Computed values

When the reaction InCl3(g) → InCl2* + Cl* (dissociative adsorption; InCl2 goes to the Ge rest atom and Cl to the Ge adatom) at an adatom and the nearest rest atom (bare Ge and bare Ge) on clean Ge(111)-(2×2) adatom reconstruction (slab model with a 1.66 nm² lateral cell) is calculated with r²SCAN+rVV10, the r(In-Ge), bond formed, in the product geometry is 2.58 angstrom and the r(Cl-Ge), bond formed, in the product geometry is 2.19 angstrom.